According to rev-vdW-DF2, ClF3 adsorbed on bare W(110) (coverage 0.88 per nm², reacted: split into Cl (on W) and 3 × F (on W), 3 Cl-F bonds opened) has a shortest bond from adsorbate Cl to surface W of 2.48 Å.